DFT results

crystal  symmetry  system  theory  first-shell W bond distance (max.) [Å]  ε<sub>zz</sub> (z normal to the (001) plane) [%]
B19 WIr  Pmma  (001) biaxial strain, ε = +0.75%  DFT (PBEsol)  2.785  -0.462